Simulation summary

sodium manganese vanadium oxide NaMnVO4 in Pnma / r²SCAN+U shifted to the HSE06 gap / na(589 nm): 2.13 / index of refraction for b-polarized light (589 nm): 2.08 / index of refraction along c at a wavelength of 589 nm: 2.15
barium silver gallium sulfide Ba2AgGaS4 in P2_1/c / r²SCAN+rVV10 / principal component of the electric field gradient at the silver site: -8.91 ×10²¹ V/m² / Ag quadrupolar asymmetry parameter ηQ: 0.52 / principal component of the electric field gradient at the gallium site: 1.97 ×10²¹ V/m² / Ga quadrupolar asymmetry parameter ηQ: 0.76 / modulus of the gallium nuclear quadrupole coupling e²Qq/h: 8.13 MHz / frequency of the uppermost Ga NQR line: 4.44 MHz